| Crystal | Space group | System | measured | Theory | Remark | Result |
|---|---|---|---|---|---|---|
| monoclinic zirconium fluoride ZrF4 | P2/c | - | ZrF4 (C2/c): formation enthalpy = -1913 kJ/mol | SevenNet-l3i5+D3(BJ) (machine-learned potential) | - | ΔHf -3.7 eV per atom |
| In2PAs | P-4m2 | - | - | DFT (PBEsol) | - | lowest Γ-point phonon frequency excluding acoustic modes (imaginary reported as negative) 55.47 cm⁻¹ |
| orthorhombic Nb2 S1 Si1 | Imm2 | constrained to the Nb2GeS lattice | - | PW91 | - | mean Fermi velocity ⟨vF⟩ 3.116 10⁵ m/s |
| hexagonal hafnium cobalt germanide HfCo6Ge6 | P6/mmm | +2.4% (0001) biaxial strain | - | DFT (PBEsol) | - | relative change in the (0001) interplanar spacing -1.274 % |
| hexagonal niobium carbide NbC | P-6m2 | - | NbC (B1, Fm-3m): shear modulus = 188 GPa (300 K); NbC (Fm-3m): Young's modulus = 580 GPa | DFT (PBEsol) | - | density of states within about 0.2 eV of the Fermi energy 0.806 states/eV per atom; mean Fermi velocity ⟨vF⟩ 3.709 10⁵ m/s; polycrystalline shear modulus in the Voigt-Reuss-Hill approximation 105.7 GPa; Young's modulus (Voigt–Reuss–Hill average) 282.4 GPa; elastic constant C11 478.2 GPa; elastic constant C12 178.9 GPa |
| zincblende GaAs | - | - | band gap = 1.35 eV (direct) | HSEsol | - | theoretical minimum vertical band gap 1.324 eV |
| AlTa | P3m1 | on the lattice of AlW | - | TPSS | - | density of states within about 0.2 eV of the Fermi energy 0.705 states/eV per atom |
| tetragonal Fe2Co3Pt3 intermetallic | P-4m2 | +1.6% (001) biaxial strain | - | DFT (PBE) | - | relative change in the (001) interplanar spacing -1.874 % |
| β-SiC | - | - | - | DFT (PBE) | doubtful: it includes the strain energy of another functional's geometry | E − E(P63mc) 0.62 meV atom⁻¹ |
| rhombohedral As1 Li2 O6 Ta1 | R-3 | - | - | DFT (PBE) | - | bulk elastic modulus 161 GPa |
| trigonal ordered Mg0.5Hg0.5Te | P3m1 | - | - | r²SCAN+D4 | - | lowest Γ-point phonon frequency excluding acoustic modes (imaginary reported as negative) 26.38 cm⁻¹ |
| tetragonal As1 Cr1 La1 S1 | P4/nmm | - | - | PET-OMat-S (machine-learned potential) | - | ΔHf -1.0 eV per atom |
| hexagonal zinc selenide ZnSe | P63mc | constrained to the ZnS lattice | unstrained ZnSe (F-43m): shear modulus = 29.1 GPa, Young's modulus = 66 GPa (single crystal) | SevenNet-0 (machine-learned potential) | - | polycrystalline shear modulus in the Voigt-Reuss-Hill approximation 15.42 GPa; Young's modulus (Voigt–Reuss–Hill average) 44.12 GPa; elastic constant C11 125.6 GPa; elastic constant C12 99.92 GPa; elastic constant C13 88.63 GPa; elastic constant C33 146.6 GPa |
| orthorhombic Cd2 Se1 Sn1 Te2 | Imm2 | - | - | SevenNet-0 (machine-learned potential) | - | bulk elastic modulus 44 GPa |
| tetragonal O9 Te1 W2 | P4/mmm | +2% (001) biaxial strain | - | r2SCAN meta-GGA | doubtful | energy difference ΔE with respect to the unstrained lattice 20.67 meV atom⁻¹ |
| trigonal Bi3 Ca2 Mg4 Sb1 | P3m1 | - | - | r2SCAN meta-GGA | - | theoretical bandgap energy 1.1 eV |
| orthorhombic tungsten molybdenum palladium silicide WMoPdSi3 | Amm2 | - | - | r2SCAN meta-GGA | - | atomic volume 14 Å^3/atom |
| α-Ti | P63/mmc | - | - | DFT-LDA | without LO-TO splitting | ω_max(Γ) 212 cm⁻¹ |
| trigonal Al3 As2 Sb1 | P3m1 | +1% (0001) biaxial strain | - | DFT-LDA | - | theoretical minimum vertical band gap 0.349 eV |
| monoclinic Ag1 P2 Sb1 Se6 | C2 | - | - | r²SCAN+rVV10 | doubtful: it includes the strain energy of another functional's geometry | ΔHf -0.2 eV per atom |
| orthorhombic Mg1 S1 Sn1 Te1 | Pmn21 | - | - | rev-vdW-DF2 | - | atomic volume 27 Å^3/atom |
| L10 PtZn | - | - | - | DFT (PBEsol) | - | density of states within about 0.2 eV of the Fermi energy 0.215 states/eV per atom; mean Fermi velocity ⟨vF⟩ 11.70 10⁵ m/s; polycrystalline shear modulus in the Voigt-Reuss-Hill approximation 74.28 GPa; Young's modulus (Voigt–Reuss–Hill average) 198.8 GPa; elastic constant C11 338.2 GPa; elastic constant C12 113.6 GPa |
| cubic C1 N3 V4 | Pm-3m | - | - | DFT (PBE) | - | atomic volume 9 Å^3/atom |
| TaVRe | Imma | -1% uniaxial strain along [001] | - | DFT (PBEsol) | - | a 5.051 angstrom; cell length b 5.164 angstrom; c 7.042 angstrom; calculated density 15.12 g/cm3; average nearest-neighbor distance ⟨dNN⟩ 2.655 angstrom; d_min(Re–first shell) 2.522 angstrom |